We ran HSE06 on r2SCAN geometries on an H atom (neighbours Ga at 1.60 Å (which has 3 O), Zn at 1.82 Å (4 O); nearest O at 2.62 and 2.63 Å) at an O vacancy holding two H (charge 0; as two H on metals; the missing O was bonded to 2 Ga and 1 Zn; nearest metals Ga at 1.7 Å, Ga at 1.9 Å, Zn at 2.0 Å, Zn at 3.0 Å and Ga at 3.1 Å) in amorphous Ga-Zn oxide (Ga:Zn = 2:1) (remark: such values missed their lab check, which had only other elements; a learned potential made the glass) and found that its C_Q (e²qQ/h) of ²H is 0.076 MHz and its asymmetry η$_Q$ of the quadrupole coupling tensor is 0.30.
When an H atom (neighbours Ga at 1.59 Å (which has 3 O), Zn at 2.18 Å (3 O); nearest O at 2.81 and 2.85 Å) at an O vacancy holding one H (charge -1; as H on metal; the missing O was bonded to 2 Ga and 1 Zn; nearest metals Ga at 1.9 Å, Zn at 2.1 Å, Ga at 2.6 Å, Zn at 3.0 Å and Zn at 3.1 Å) in amorphous oxide of Ga and Zn in the atomic ratio 1:1 is calculated with HSE06 on r2SCAN geometries (remark: such values missed their lab check, which had only other elements; a learned potential made the glass; metals trap two of the electrons), the C_Q (e²qQ/h) of ²H is 0.071 MHz and the asymmetry η$_Q$ of the quadrupole coupling tensor is 0.09.
We ran LAK on r2SCAN geometries on an H atom (neighbours Zn at 1.63 Å (which has 3 O), In at 1.89 Å (4 O); nearest O at 2.81 and 2.86 Å) at interstitial H (charge -1; as H on metal; nearest metals Zn at 1.6 Å, In at 1.9 Å, Ga at 3.4 Å, Zn at 3.5 Å and Zn at 3.5 Å) in non-crystalline In–Ga–Zn oxide with [In]:[Ga]:[Zn] = 2:1:2 (remark: such values missed their lab check, which had only other elements; a learned potential made the glass; usually not the lowest form at this charge) and found that its C_Q (e²qQ/h) of ²H is 0.071 MHz and its asymmetry η$_Q$ of the quadrupole coupling tensor is 0.31.
When an H atom (of a hydroxyl; nearest O at 0.996 and 1.68 Å; its O has Ga at 1.93 Å (which has 4 O), In at 2.15 Å (5 O), In at 2.52 Å (6 O)) at an O vacancy holding two H (charge +2; as one H on metal and a hydroxyl; the missing O was bonded to 3 In and 1 Ga; nearest metals In at 2.1 Å, In at 2.2 Å, Ga at 2.4 Å, In at 2.4 Å and Ga at 3.7 Å) in non-crystalline In–Ga–Zn oxide with [In]:[Ga]:[Zn] = 3:2:1 is calculated with r²SCAN (remark: such values missed their lab check, which had only other elements; a learned potential made the glass), the C_Q (e²qQ/h) of ²H is 0.199 MHz and the asymmetry η$_Q$ of the quadrupole coupling tensor is 0.05.
We ran LAK on r2SCAN geometries on an H atom (of a hydroxyl; nearest O at 1.018 and 1.58 Å; its O has In at 2.13 Å (which has 5 O), Zn at 2.25 Å (4 O), In at 2.28 Å (6 O)) at interstitial H (charge +1; as a hydroxyl; nearest metals In at 2.5 Å, In at 2.6 Å, Zn at 2.7 Å, In at 2.8 Å and Zn at 2.9 Å) in amorphous oxide of In and Zn in the atomic ratio 2:1 (remark: such values missed their lab check, which had only other elements; a learned potential made the glass) and found that its C_Q (e²qQ/h) of ²H is 0.149 MHz and its asymmetry η$_Q$ of the quadrupole coupling tensor is 0.12.
When an H atom (of a hydroxyl; nearest O at 1.002 and 1.57 Å; its O has Ga at 1.83 Å (which has 4 O), Zn at 1.98 Å (4 O)) at an O vacancy holding two H (charge +2; as one H on metal and a hydroxyl; the missing O was bonded to 2 Ga and 1 Zn; nearest metals Ga at 1.9 Å, Ga at 1.9 Å, Ga at 2.9 Å, Zn at 3.0 Å and Zn at 3.3 Å) in amorphous oxide of Ga and Zn in the atomic ratio 1:2 is calculated with LAK on r2SCAN geometries (remark: such values missed their lab check, which had only other elements; a learned potential made the glass), the C_Q (e²qQ/h) of ²H is 0.183 MHz and the asymmetry η$_Q$ of the quadrupole coupling tensor is 0.10.
We ran HSE06 on r2SCAN geometries on an H atom (of a hydroxyl; nearest O at 1.005 and 1.56 Å; its O has Ga at 1.91 Å (which has 4 O), Zn at 1.98 Å (4 O), Zn at 2.24 Å (5 O)) at an O vacancy holding two H (charge +2; as one H on metal and a hydroxyl; the missing O was bonded to 3 Ga; nearest metals Ga at 1.8 Å, Ga at 1.8 Å, Ga at 2.5 Å, Ga at 3.3 Å and Ga at 3.4 Å) in amorphous oxide of Ga and Zn in the atomic ratio 5:1 (remark: such values missed their lab check, which had only other elements; a learned potential made the glass) and found that its C_Q (e²qQ/h) of ²H is 0.176 MHz and its asymmetry η$_Q$ of the quadrupole coupling tensor is 0.03.
When an H atom (neighbours Ga at 1.61 Å (which has 3 O), In at 1.97 Å (5 O); nearest O at 2.54 and 2.55 Å) at an O vacancy holding one H (charge +1; as H on metal; the missing O was bonded to 1 In and 2 Ga; nearest metals Ga at 1.7 Å, In at 2.1 Å, Ga at 2.3 Å, Ga at 3.2 Å and Ga at 3.4 Å) in amorphous oxide of In and Ga in the atomic ratio 1:5 is calculated with r²SCAN (remark: such values missed their lab check, which had only other elements; a learned potential made the glass), the C_Q (e²qQ/h) of ²H is 0.082 MHz and the asymmetry η$_Q$ of the quadrupole coupling tensor is 0.12.